Computed values

At the PBEsol on r²SCAN+rVV10 geometries level, an unsupported 8-cation-layer (011) slab cleaved from ferroelectric o-HfO₂ (Pca21) (polarization axis c, +1.5% applied biaxial strain, 1 OH⁻ bound to the positively poled surface and as many H⁺ to the negatively poled one per 38 Å² cell) (remark: not checked against measurements) shows a γ_surf (mean of both faces, relative to the equally strained crystal and free H2O at 0 K) of 1.16 J/m², an energy relative to the bulk monoclinic (P21/c) phase without strain and free H2O at 0 K of 424.1 meV per cation, an energy of the bulk counterpart under the same strain above the strain-free bulk P21/c phase of 76.9 meV per cation and a reaction energy relative to the bare film per pair of charges added to the surfaces, with uptake of H₂O (negative if favorable) of -2.541 eV.
At the HSE level, a C interstitial defect in alpha-quartz silicon(IV) oxide (charge -1, spin 1/2, about C1 symmetry, nucleus: C with 1 O at 1.33 Å and 2 Si at 1.81 Å, part of the defect and with the most spin) shows an A_iso(¹³C) of 39.5 MHz, an axial component b of the carbon-13 hyperfine tensor (A∥ = a + 2b) of 55.6 MHz, a spin-up minus spin-down electron count in the atom's Voronoi cell of 0.612 electrons, a s contribution to the site's PAW-sphere spin magnetisation of 0.016 electrons and a p-projected spin magnetization within the atom's PAW sphere of 0.289 electrons.
According to RPBE on rescaled rev-vdW-DF2 geometries, outward diffusion of O at the Al-terminated θ-CuAl2(001) surface (1.4 O atoms/nm², from its most stable site 2.15 to 5 Å deep to that up to 2.15 Å deep) (remark: not checked against measurements) has an effective barrier for the overall process, ZPE not included of 1.13 eV.
According to r²SCAN, S substituting for Ti at the coincidence interface of C54 TiSi2(001) with Si-terminated 3C-SiC(111) (substituting for Ti 0.9 Å from the interface plane, one solute atom per 0.59 nm², matched at 3:7 surface cells, rotated by 10.7°, SiC strained by 1.6% and 1%, with a the shortest axis and c the longest) (remark: not checked against measurements; an idealized interface, with no sites tried inside the SiC; the solute relaxes over 1 Å off that site) has a segregation energy relative to a substitutional site in bulk TiSi₂ (negative = favorable segregation) of -2.11 eV.